{"formula": "ScTcSi", "sg": "Pnma", "xc": "DFT (r2SCAN)", "ΔHf [eV atom⁻¹]": -0.78}